Calculated properties

Compound, Space group, Theory, Magnetization M [μB/atom]
BaLa₂O₅Pd, P4/mbm, DFT (r2SCAN), 0.00